When Ag2Au7Ga2 in Immm, no. 71 is calculated with DFT-r2SCAN, the bulk elastic modulus is 122 GPa.

We ran r²SCAN+rVV10 on Y4CuTeSe2 in P2/m and found that its bulk elastic modulus is 72 GPa.